PET-OMat-S (machine-learned potential) gives HfMoN2 in P-3m1 (-1% biaxial strain in the (0001) plane) a ΔE vs. the undeformed cell of 2.413 meV atom⁻¹ and an avg. in-plane stress (+ = tension) of -3.422 GPa. MACE-MPA-0 (machine-learned potential) gives Ca2TiRuO6 in P4/mmm a heat of formation of -2.54 eV/atom. r2SCAN+D3(BJ) gives ordered SnS0.6Se1.4 in P3m1 a volume per atom of 25.3 Å3/atom. PET-OMAD-S+D3(BJ) (machine-learned potential) gives ordered In0.5Ga0.5S in P-3m1 an isotropic shear modulus μ (Hill approximation) of 20.78 GPa, an E_VRH of 52.93 GPa, an elastic constant C11 of 92.81 GPa, an elastic constant C12 of 32.39 GPa, an elastic constant C13 of 16.40 GPa and an elastic constant C33 of 53.13 GPa. DFT (PBEsol) gives LiCd5O3F5 in R3m (+0.5% biaxial strain in the (0001) plane) a ΔE vs. the undeformed cell of 0.217 meV atom⁻¹ and an avg. in-plane stress (+ = tension) of 0.532 GPa. SCAN gives PtSeTe in P3m1 a D(E) averaged from about 0.2 eV below to about 0.2 eV above EF of 0.287 states/eV per atom. In experiments on unstrained SiC (4H, P63mc), the hole mass is 1 m_e (300 K). GFN1-xTB (tight binding) predicts that 24R-SiC in R3m ((0001) in-plane biaxial strain of -1.5%) has a harmonic average of the effective mass of holes over crystal directions of 1.072 m0. PET-OMAD-S (machine-learned potential) predicts that Ga2Al4NP5 in P3m1 has a bulk modulus K of 88 GPa. PW91 gives Ti4Nb2C3N3 in Pm ((001) in-plane biaxial strain of +1.6%) a D(E) averaged from about 0.4 eV below to about 0.4 eV above EF of 0.345 states/eV per atom. DFT-LDA gives BaPbCu4O4 in I-4m2 (remark: doubtful) a harmonic average of the effective mass of holes over crystal directions of 2.063 m0. vdW-DF2 predicts that Si5C3 in Pm (under 6 GPa) has a D(E) averaged from about 0.2 eV below to about 0.2 eV above EF of 0.234 states/eV per atom. DFT (PBEsol) predicts that Ge4STeSe2 in Pm (-1.5% biaxial strain in the (001) plane, other dimensions held) has a harmonic average of the effective mass of holes over crystal directions of 0.875 m0.